First-principles data

L10 CoNi in P4/mmm, (110) surface, 6.9 Å film; GGA-PBEsol; near-Fermi-level density of states (DOS, window half-width ≈ 0.2 eV): 1.323 states/eV per atom; spin polarisation near the Fermi level: -76.36 %; largest atomic spin magnetic moment: 1.847 μ_B
SnPtO4 in C2/m, sheet, 2 layers; sX-LDA; theoretical energy gap: 3.79 eV